Computed values

At the DFT (r2SCAN) level, KScS<sub>2</sub> (space group R-3m) shows an energy required to release solid S of 3.92 eV/atom and a mass of sulfur liberated in step 1 relative to initial sample mass of 21.6 %. According to DFT (r2SCAN), RbCuHfS<sub>3</sub> (space group Cmcm) has an energy required to release solid S of 1.76 eV/atom and a mass of sulfur liberated in step 1 relative to initial sample mass of 4.3 %. At the DFT (r2SCAN) level, NaCuZrS<sub>3</sub> (space group Cmcm) shows an energy required to release solid S of 1.24 eV/atom and a mass of sulfur liberated in step 1 relative to initial sample mass of 6.7 %. According to DFT (r2SCAN), BaCuScS<sub>3</sub> (space group Cmcm) has an energy required to release solid S of 1.66 eV/atom and a mass of sulfur liberated in step 1 relative to initial sample mass of 4.7 %. At the r²SCAN+rVV10 level, YAcS3 (space group Pnma) (remark: the crystal is unstable) shows an energy required to release solid S of 2.81 eV/atom. At the DFT (r2SCAN) level, RbLu<sub>2</sub>AsS<sub>2</sub> (space group P-3m1) shows an energy required to release solid S of 4.15 eV/atom and a mass of sulfur liberated in step 1 relative to initial sample mass of 5.6 %. According to r²SCAN+rVV10, Tl<sub>2</sub>HfS<sub>3</sub> (space group P2<sub>1</sub>/m) has an energy required to release solid S of 1.57 eV/atom and a mass of sulfur liberated in step 1 relative to initial sample mass of 4.7 %.